DFT results

At the r2SCAN meta-GGA level, the (101) surface of ErFe4Al8 (I4/mmm) (ending in Al over Al and Fe2Al2) shows a work function of 4.22 eV. According to r2SCAN meta-GGA, the intermetallic La3Cu2Sn2(0 1 1) surface (Immm) (terminated by a half-occupied layer of La over Cu) has a work function of 2.81 eV. At the r2SCAN meta-GGA level, the (10-11) surface of Sm2Co5Ga2 (R-3m) (ending in Sm over Co) shows a work function of 2.92 eV. According to r2SCAN meta-GGA, the (111) surface of MgGa5O8 (F-43m) (ending in Ga over 3 O) has a work function of 3.58 eV. At the r2SCAN meta-GGA level, a (1 0 0)-oriented surface of mayenite electride (Ca6Al7O16) (terminated by Ca over 2 O) shows a work function of 2.71 eV. Measurements on Ca6Al7O16 (C12A7 electride, I-43d) find a work function of 2.4 eV. At the r2SCAN meta-GGA level, the intermetallic Sr2CaSn5(0 0 1) surface (Cmcm) (terminated by a half-occupied layer of Sn over CaSn3) shows a work function of 4.12 eV. According to r2SCAN meta-GGA, a (1 0 -1)-oriented surface of niobium manganese phosphide (NbMn2P12) (C2/c) (terminated by P over 3 P) has a work function of 5.24 eV. According to r2SCAN meta-GGA, a (0 0 1)-oriented surface of europium silicide (EuSi6) (Cmcm) (terminated by a half-occupied layer of Eu over Si) has a work function of 3.44 eV. At the r2SCAN meta-GGA level, the (101) surface of FeNiRh4Al2 (P4/mmm) (ending in FeNi over 2 Rh) shows a work function of 3.95 eV. According to r2SCAN meta-GGA, the intermetallic HfAg(1 0 0) surface (P4/nmm) (terminated by HfAg over HfAg) has a work function of 3.52 eV. At the r2SCAN meta-GGA level, the A15 Zr3Au(1 0 0) surface (terminated by Zr over Zr2Au) shows a work function of 3.30 eV. At the r2SCAN meta-GGA level, a (0 0 1)-oriented surface of tantalum iridium silicide (TaIrSi) (Pnma) (terminated by Ta over Si) shows a work function of 4.52 eV.